Simulation summary

Calculations on the reaction H2(g) + Cl* → H* + HCl(g) (exchange with a surface group; the two bonds swap partners) at a surface Si atom on Cl-covered Si(111) (1.15 nm² cell) with r²SCAN+rVV10 (remark: not checked against measurements) yield a ΔE_ads before reaction (negative if bound) of -0.03 eV, an E(separated products) − E(separated reactants) of 0.75 eV, an E_rxn with the gaseous product still adsorbed, relative to the separated reactants of 0.58 eV and a desorption energy of the gas-phase product of 0.17 eV.

Calculations on the etch step (*O)2SiF2 + HBr(g) → (*O)SiBrF2 + *OH (HBr breaking the Si-O back bond) on α-quartz SiO2(0001) with 9.7 geminal silanols per nm² (1.44 nm² cell) with HSE06-D3(BJ)//r²SCAN+rVV10 with a CCSD(T) cluster correction (remark: not checked against measurements) yield an energy of adsorption before reaction (negative = favourable) of -0.51 eV and a reaction energy from separated reactants to product of 0.80 eV.